the gas-phase dissociation CH2ClCH2Cl⁺ → CH2ClCH2⁺ (rearranged) + Cl (parent molecule: 1,2-dichloroethane) was studied in ωB97M-V//ωB97X-D3(BJ) (remark: not checked against measurements), where its 0 K dissociation energy equals 0.59 eV.